Simulation summary

compound & space group & system & method & remark & result \\
\hline
β-Si$_3$N$_4$(0001) (NH$_2$: 6.0/nm², NH: 6.0/nm²) & - & reaction N-H* + Al2Me6 → N-Al2Me5* + CH4 (first ligand exchange), 1.50 nm² supercell & HSE06-D3(BJ)//r2SCAN+rVV10 & r2SCAN+rVV10 missed its lab check on barriers; a lower path may exist & activation energy from the adsorbed state 1.45 eV; saddle-point energy relative to the reactant asymptote 0.16 eV; transition-state energy relative to the adsorbed products 1.18 eV \\
titanium aluminum nitride Ti$_2$AlN & P6$_3$/mmc & interstitial Cl (Cl$_\text{i}$) diffusion, fast-diffusion direction, parallel to the (001) plane & PBEsol + harmonic transition-state theory on rescaled r2SCAN geometries and vibrations & not checked against measurements; one saddle of the network is mostly a move of host atoms, with an assumed prefactor; most of the impurity would be trapped at vacancies, so a measured diffusivity would be lower & log10 of the diffusion coefficient in m²/s at 100 °C -24.0; log10 of the diffusion coefficient in m²/s at 400 °C -16.0; log10 of the diffusion coefficient in m²/s at 800 °C -12.3; apparent activation energy of the diffusion coefficient at 400 °C 1.32 eV; log₁₀ of the diffusivity prefactor in m²/s at 400 °C -6.2 \\
amorphous GaZnO_x (Ga/Zn = 1/2) & - & Zn atom (bonded to 4 O; 3.26 Å from the defect) at interstitial H (charge -1; as H on metal; nearest metals Ga at 1.7 Å, Zn at 1.7 Å, Ga at 2.6 Å, Zn at 2.9 Å and Zn at 3.3 Å) & LAK on r2SCAN geometries & such values missed their lab check; a learned potential made the glass; usually not the lowest form at this charge; the sign means little, as η is near 1 & zinc-67 quadrupolar coupling C_Q -11.7 MHz \\
the reaction Rh(cod)(Cp)* → Rh(Cp)* + cod* on Rh(211) & - & cod: 1,5-cyclooctadiene & harmonic transition-state theory on optB88-vdW//rev-vdW-DF2 & the same calculation in rev-vdW-DF2 missed its lab check on barriers; an adsorbate's ring lies on the surface, and has nearly left its metal; DFT didn't follow the whole path & log₁₀ of the forward rate constant k$_f$ (s⁻¹) at 200 °C 9.5; log₁₀ of the forward rate constant k$_f$ (s⁻¹) at 300 °C 10.2; log₁₀ of the forward rate constant k$_f$ (s⁻¹) at 400 °C 10.7; log10 of the reverse rate coefficient in s⁻¹ per surface site at 300 °C, for unit coverages of the reacting species -4.0 \\
reaction Ru(Me-amd)2(CO)2* + O* → Ru(Me-amd)(CO)2* + CH3NC(CH3)(O)NCH3* on Ru(0001) & - & Me-amd: N,N'-dimethylacetamidinate & rev-vdW-DF2 & the saddle is only one stage's, and another may be higher; the barrier may be far too high, as the path may not begin at the reactant's lowest pose; DFT didn't follow the whole path & d$_{TS}$(Ru-N), breaking bond 2.87 Å; transition-state C–O distance for the bond being formed 1.38 Å; modulus of the imaginary harmonic frequency of the transition structure on a rigid slab 81 cm-1; transition-state net Bader charge of the adsorbate -1.50 e; ZPE correction to E$_a$,fwd -0.06 eV \\
zincblende InP & - & vacancy-Si pair (VP–SiIn), global-minimum configuration found for each charge state & HSE06 & the pair may not be bound & double donor level (+/2+) above E$_v$ 0.67 eV; linear pressure coefficient of ε(+2/+1) − E$_{VBM}$ -123 meV/GPa; rate of change with pressure of E$_C$ − E$_T$ for the (+2/+1) level 211 meV/GPa \\
zinc telluride ZnTe & F$\bar{4}$3m & C at the Zn position (CZn), neutral defects at 1e20 cm⁻³ & r2SCAN + T-matrix and Boltzmann transport & this method missed its lab check & suppression of the phonon thermal conductivity at 300 K 43 %; increase in thermal resistivity at 300 K 42 m K/kW \\
Ti–N hydrolysis step in wet etching of surface-oxidized titanium nitride by aqueous acid (H$_3$O⁺ on the Ti(OH)$_3$-NHTi(OH)$_3$ cluster) & - & hydrolytic pathway, 1 M etchant, 3 added explicit waters & B3LYP-D4/C-PCM & this method missed its lab check; rough, as its top isn't a saddle; the metal has fewer neighbors than in many solids, so may react far more easily than its film; the metal may hold too few waters; ωB97M-V's barriers on metals are below measured ones; forms with a further bridge, which can be much lower, were left out & free energy rise between the two structures that determine the ωB97M-V barrier (25 °C) 21.2 kJ mol⁻¹ \\
the gas-phase dissociative ionization e⁻ + Ni(OH)(dmap) → Ni(OH) + dmap⁺ (rearranged) + 2 e⁻ & - & dmap: 1-dimethylamino-2-propoxo & PBE0-D3(BJ)//ωB97X-D3(BJ) & not checked against measurements & thermodynamic threshold (T = 0 K) 8.78 eV \\
hydroxylated m-HfO$_2$($\bar{1}$11) with 2.3 terminal and 2.3 bridging OH groups per nm² & - & reaction Ru(dmbd)(CO)3 → Ru(dmbd)(CO)2* + CO (neutral ligand's displacement; dmbd = 2,3-dimethylbutadiene), 1.31 nm² surface cell & HSE06-D3(BJ)//r2SCAN+rVV10 & not checked against measurements & reactant adsorption energy (negative if bound) -1.11 eV; ΔE$_{rxn}$ from the separated reactants to the separated products 0.13 eV; reaction energy for the lowest-energy site found, between separated reactants and separated products 0.07 eV; reaction energy to the adsorbed product state, referenced to the separated reactants, before desorption -0.04 eV; E$_{des}$ of the gaseous product 0.17 eV \\
zincblende GaAs & F$\bar{4}$3m & Si-Be pair (SiGa–BeGa), charge 0, Cs symmetry, local vibrational mode: the 3rd highest of 6 & RPBE at r2SCAN's lattice & - & harmonic mode frequency ω (64-site supercell, Brillouin zone sampled at one point) 454 cm-1 \\
Cu & Fm$\bar{3}$m & foreign Co atom on the (111) crystal face, hcp-site cobalt adatoms on the 11.7 Å wide terraces of non-reconstructed vicinal (332), spaced 7.6 Å apart parallel to the close-packed B step with triangular microfacets & LDA on rescaled PBEsol geometries & - & magnetic moment on the Co atom 1.8 Bohr magnetons \\